formula & symmetry & system & theory & remark & result \\
\hline
Y$_{4}$ZnN$_{3}$ & P6$_{3}$/mmc, No. 194 & - & DFT-r2SCAN & - & formation energy -1.47 eV per atom \\
Ge4Se9 & Pca21 & scheme: MBD-FI, parts: layers & HSE06+TS (on r2SCAN+D4's structures) & - & exfoliation energy in HSE06+TS 11.2 meV/Å² \\
Y$_{2}$Ir$_{3}$Si$_{5}$ & Ibam, No. 72 & (0 2 1) surface & DFT-r2SCAN & - & surface energy 1.75 J/m² \\
Sr$_{2}$La$_{2}$O$_{5}$ & Cmce, No. 64 & (1 1 0) surface & r2SCAN+rVV10 & may be polar & surface energy 1.36 J/m² \\
ZnAlPSe & R3m, No. 160 & - & a fit to the RPA's screening (on r2SCAN's bands) & - & inverse range of the screening 1.22 Å⁻¹ \\
MgTi$_{4}$N$_{5}$ & I4/m, No. 87 & - & r2SCANh & - & formation energy -1.83 eV per atom \\
Sr$_{11}$GeV$_{24}$O$_{72}$ & Pm, No. 6 & - & DFT-r2SCAN & - & net magnetic moment 0.00 μB per atom \\
Sc2Ti2O7 & C2/m & - & G0W0 from r2SCAN & - & calculated excess of the least direct gap over the band gap by G0W0 with spin-orbit coupling 0.11 eV \\
Ni$_{25}$Si$_{9}$ & P$\bar{3}$, No. 147 & - & DFT (LDA) & - & formation energy -0.54 eV per atom \\
Ti5Co2Zn4 & Pbam & - & DFT-r2SCAN & - & formation energy -0.31 eV per atom \\
Bi$_{2}$InS$_{4}$ & R$\bar{3}$m, No. 166 & - & r2SCAN+rVV10 & - & bulk modulus 36 GPa \\
NaCaAsO$_{4}$ & Pnma, No. 62 & - & DFT-r2SCAN & - & formation energy -2.30 eV per atom \\